{"formula": "Ag2NiPd6", "sg": "Fmmm, No. 69", "xc": "r2SCAN", "magnetic polarization J [T]": 0.17, "Fermi-level spin polarization [%]": -29}
{"formula": "Ce2US5", "sg": "Pnma", "xc": "r2SCAN", "magnetic polarization J [T]": 0.25}
{"formula": "Se6Tl2UZr2", "sg": "C2/m, No. 12", "xc": "r²SCAN+rVV10", "magnetic polarization J [T]": 0.14, "Fermi-level spin polarization [%]": 13}
{"formula": "AlYZn", "sg": "Ima2, No. 46", "xc": "r2SCAN", "magnetic polarization J [T]": 0.052, "Fermi-level spin polarization [%]": 22}